Computed values

Task: estimate the HSE06+D3 result for a two-dimensional (2D) nanosheet of ZnPS3 (R-3) (1 layer thick).
Answer: cleavage energy 0.2 J/m2

Q: What does PET-MAD-S 1.6+D3(BJ) (machine-learned potential) give for a two-dimensional (2D) nanosheet of ordered W0.5Mo0.5S0.5Se1.5 (P21/m) (2-layer)?
A: The cleavage energy is 0.4 J/m2.

Task: estimate the PET-OMat-S+D3(BJ) (machine-learned potential) result for a sheet of Ta2Cr2O11 (R-3m) (1 layer).
Answer: cleavage energy 0.3 J/m2

Q: What does vdW-DF-cx give for a two-dimensional (2D) nanosheet of SrTl2O2 (R-3m) (1 layer thick)?
A: The cleavage energy is 0.4 J/m2.

Q: What does r2SCAN+rVV10 give for a two-dimensional (2D) nanosheet of Bi2SSe2 (R3m) (1 layer thick)?
A: The cleavage energy is 0.3 J/m2.

Q: What does r2SCAN+D3(BJ) give for a two-dimensional (2D) nanosheet of NbMo4SSe9 (Cm) (1 layer thick)?
A: The cleavage energy is 0.5 J/m2.

Q: What does r2SCAN+D3(BJ) give for a two-dimensional (2D) nanosheet of silicon monotelluride (C2) (2-layer)?
A: The cleavage energy is 0.3 J/m2.

Q: What does HSE06+D3 give for a two-dimensional (2D) nanosheet of Bi2Sb4S3Te6 (Cm) (1 layer thick)?
A: The cleavage energy is 0.2 J/m2.

Q: What does BEEF-vdW give for a two-dimensional (2D) nanosheet of SrH2S2 (P-3m1) (4-layer)?
A: The cleavage energy is 0.2 J/m2.

Q: What does r2SCAN+D3(BJ) give for a two-dimensional (2D) nanosheet of ordered WS1.5Te0.5 (P2/m) (2-layer)?
A: The cleavage energy is 0.5 J/m2.

Task: estimate the rVV10 result for a two-dimensional (2D) nanosheet of CrPd2O6 (C2/m) (2-layer).
Answer: cleavage energy 0.5 J/m2

Q: What does SevenNet-0+D3(BJ) (machine-learned potential) give for a sheet of TeSeF (P-1) (3 layers)?
A: The cleavage energy is 0.5 J/m2.